Simulation summary

According to Boltzmann equation in PET-MAD, on a structure that the potential relaxed and DFT didn't, rhombohedral Y2PtB3C3Bi [R3] (temperature: 300) has a κ_L along the highest-κ_L direction (BTE, MLIP, 300 K) of 11.80 W m-1 K-1, a min. principal κ_L (300 K, BTE, MLIP) of 2.06 W m-1 K-1, a κ_L anisotropy (max/min) at 300 K from the phonon BTE with an ML potential of 5.72, a directionally averaged lattice thermal conductivity κ_L of the isotopically pure crystal at 300 K from the phonon BTE with an ML potential of 10.09 W m-1 K-1, a mean relative phonon linewidth at 300 K (BTE, machine-learning potential) of 1.36 % and a wave-like tunneling fraction of κ_L at 300 K from the Boltzmann transport equation with a machine learning potential of 5.25 %.